DFT results

[r2SCAN meta-GGA] hexagonal tantalum(III) nitride (TaN) (space group P6̄2m, No. 189), Ga in solid solution, rich limits set by the pure elements or spontaneous vacancies, ignoring other compounds (remark: not checked against measurements; may not be converged with the cell's size; this route is in doubt): Q_int (equilibrium, Ta-rich, from the most stable site) = 7.81 eV, Q_int (equilibrium, N-rich, from the most stable site) = 10.51 eV
[optB86b-vdW on r2SCAN geometries] hexagonal niobium disilicide (NbSi₂) (space group P6₂22, No. 180), Al in solid solution, rich limits set by the pure elements or spontaneous vacancies, ignoring other compounds (remark: not checked against measurements): Q_int (equilibrium, Nb-rich, from the most stable site) = 4.59 eV, Q_int (equilibrium, Si-rich, from the most stable site) = 3.79 eV
[RPBE on r2SCAN geometries] tetragonal Nb₄N₃ (space group I4/mmm, No. 139), Mn in solid solution, rich limits set by the pure elements or spontaneous vacancies, ignoring other compounds (remark: not checked against measurements; this route is in doubt): Q_int (equilibrium, Nb-rich, from the most stable site) = 4.76 eV, Q_int (equilibrium, N-rich, from the most stable site) = 6.13 eV
[RPBE on r2SCAN geometries] hexagonal zirconium boride (ZrB₂) (space group P6/mmm, No. 191), Re in solid solution, rich limits set by the pure elements or spontaneous vacancies, ignoring other compounds (remark: not checked against measurements; may not be converged with the cell's size; this route is in doubt): Q_int (equilibrium, Zr-rich, from the most stable site) = 9.50 eV, Q_int (equilibrium, B-rich, from the most stable site) = 12.48 eV
[RPBE on r2SCAN geometries] ZrSi2 (space group Cmcm), dissolved Co, rich limits set by the pure elements or spontaneous vacancies, ignoring other compounds (remark: not checked against measurements): Q_int (equilibrium, Zr-rich, from the most stable site) = 3.46 eV, Q_int (equilibrium, Si-rich, from the most stable site) = 3.46 eV